Computed values

| Crystal | Symmetry | Case | Theory | Remark | Result | experiment |
|---|---|---|---|---|---|---|
| Ga2B2N3As | Pmm2 | at 4 GPa | HSE06@PBE | - | computed smallest direct gap 2.099 eV | - |
| NiPt2Fe | Pmmm | - | GGA-PBE | - | density 15.31 g/cm³; mean distance to the nearest neighbour 2.663 Å; lattice constant a 2.719 Å; lattice constant b 3.682 Å; lattice constant c 5.468 Å; mean distance from the Fe site to its 12 nearest neighbours 2.690 Å | NiPt2Fe (ferronickelplatinum, P4/mmm): density 15.39 g/cm³ |
| CrTa2C2 | R-3m | antiferromagnetic order between adjacent (11-20) planes | DFT-LDA | - | density of states within about 0.4 eV of the Fermi level 0.670 states/eV per atom; largest spin moment on one atom 1.166 μB | - |
| Hf2AlLiO6 | Pmm2 | - | GGA-PBEsol | doubtful | hole mass (harmonic mean over directions) 1.808 m_e | - |